Simulation summary

According to PBEsol+SOC, HfPtNi4 [F-43m, cubic] has an average DOS within approximately ±0.4 eV of the Fermi level of 1.113 states/eV per atom.

According to OFR2, Li substituting for Ag in Sr7Ag3 [P63mc] (16.7% Li) has an average DOS within approximately ±0.4 eV of the Fermi level of 0.958 states/eV per atom.